Calculated properties

Calculations on 2H-MoTe2 (space group P63/mmc) with DFT (PBEsol) yield a mean electron mass of 0.49 m_e. With rSCAN, we obtain for a freestanding sheet of epsilon-indium(II) selenide (3L) a mean electron mass of 0.16 m_e. With DFT (PBEsol), we obtain for In2Ga3AlAs6 (space group Cm) (remark: doubtful: the gap is so narrow that the bands may be inverted) a mean electron mass of 0.02 m_e. With r2SCAN meta-GGA, we obtain for InLiRbCsCl6 (space group R3m) a mean electron mass of 0.82 m_e. Calculations on a freestanding sheet of H2CrO2 (space group Cmc2_1) (1-layer slab) with rVV10 (remark: not the ground state; doubtful: the gap is so narrow that the bands may be inverted) yield a mean electron mass of 0.66 m_e. With WC, we obtain for Si3H (space group P-3m1) (remark: doubtful: the k-points may have missed a band edge, or a crossing of bands) a mean electron mass of 0.32 m_e. Calculations on ZnMg3S3Se (space group Pmm2) with r2SCAN meta-GGA yield a mean electron mass of 0.25 m_e. Calculations on ScAl2Ga3As6 (scandium aluminum gallium arsenide) (space group P31m) with r2SCAN meta-GGA yield a mean electron mass of 0.10 m_e. Calculations on La2ScAlO6 (lanthanum scandium aluminum oxide) (space group R-3) with LAK (remark: doubtful) yield a mean electron mass of 2.63 m_e. Calculations on a freestanding sheet of 2H-stannic sulfide (space group P-3m1) (5L) with DFT-LDA yield a mean electron mass of 0.37 m_e. With r2SCAN+D3(BJ), we obtain for a freestanding sheet of Ga4SeS3 (space group Cm) (1-layer slab) a mean electron mass of 0.24 m_e. With r2SCAN+D3(BJ), we obtain for a freestanding sheet of indium(II) telluride (space group P6_3/mmc) (2L) a mean electron mass of 0.32 m_e.